DFT results

r²SCAN+rVV10 predicts that Sr2AgGe (Amm2) has a V/N of 30.2 Å³ per atom.

r²SCAN+rVV10 gives BiCu(CO3)2 (P21) a V/N of 12.3 Å³ per atom.

r²SCAN+rVV10 gives BiAuO(SO4) (C2/m) a V/N of 15.8 Å³ per atom.

r2SCAN predicts that BaHfTe2 (Pmmn) has a V/N of 35.5 Å³ per atom.